Calculated properties

- intermetallic CrMo3Ru2 (space group R-3m), biaxially strained by +2.4% in the (11-20) plane, cell otherwise fixed: vdW-DF2 (remark: doubtful) electronic DOS in a window of about ±0.2 eV centered on the Fermi energy 0.861 states/eV per atom
- YZrF6 (yttrium zirconium fluoride) (space group Fm-3m), uniaxial strain ε = +0.5% along [110]: r²SCAN a-axis lattice constant 8.569 angstrom, theoretical density 3.105 g/cm3, mean nearest-neighbour (NN) spacing 2.109 angstrom, min. Zr–1NN distance 2.098 angstrom, maximum first-shell Zr–neighbour separation r_max 2.098 angstrom, avg. transverse strain εT -0.264 %